Computed values

BLYP predicts that Al₂NbNi (space group P4/mmm) has a calculated VBM–CBM gap of 0.00 eV. hybrid DFT (HSE06) predicts that a (100)-oriented AsGaIn₄P₄ surface (space group Imm2) (6.2 Å film) has a calculated lowest direct bandgap of 1.460 eV.